Compound	Space group	Functional	Mean B–neighbor distance (6 nearest neighbors) [angstrom]
Nb4BC	Fdd2	r2SCAN meta-GGA	2.247